DFT results

crystal	symmetry	method	electronic density of states near the Fermi level (within about 0.2 eV) [states/eV per atom]
Ta2W3Nb2 intermetallic	R-3m	SCAN+rVV10	0.787